DFT results

Compound & Space group & Method & Remark & E_f [eV per atom] & experiment \\
\hline
Cu2GeTe3 (copper germanium telluride) & #44 & DFT-LDA & - & 0.08 & Cu2GeTe3 (phase not stated): formation enthalpy = -92 kJ/mol (298 K, EMF) \\
PtTe & #84 & AM05 & doubtful: it includes the strain energy of another functional's geometry & -0.23 & - \\
ThPb & P4/mmm & HSE & doubtful: it includes the strain energy of another functional's geometry & -0.43 & - \\
KBiNb2O6 & #121 & DFT-LDA & doubtful: it includes the strain energy of another functional's geometry & -2.43 & - \\
Zn2Hg2SeTe3 & #156 & MACE-MPA-0 (machine-learned potential) & - & -0.34 & - \\
CaZnSi & #187 & HSE & - & -0.40 & - \\
Cs2CuIrCl6 & Fm-3m & GGA-PBEsol & - & -1.11 & - \\
SrCaZnS3 & #63 & DFT-LDA & doubtful: it includes the strain energy of another functional's geometry & -1.78 & - \\
Au2ZnGeS4 & #31 & r²SCAN & - & -0.32 & - \\
Ge4SiC3 & #187 & DFT-LDA & doubtful: it includes the strain energy of another functional's geometry & 1.34 & - \\
RbInBiH & #156 & GGA-PBEsol & - & -0.23 & - \\
SnBr2 (tin(II) bromide) & #62 & rev-vdW-DF2 & - & -1.03 & formation enthalpy = -265.8 kJ/mol (298 K) \\
Rb3RhO4 & #139 & GGA-PBEsol & - & -1.10 & - \\
Zr3AlP & #63 & GGA-PBEsol & - & -0.79 & - \\
PbSrNBr & #160 & r²SCAN+rVV10 & - & -1.07 & - \\
Fe7Ni3 & #12 & HSE & doubtful: it includes the strain energy of another functional's geometry & 0.02 & - \\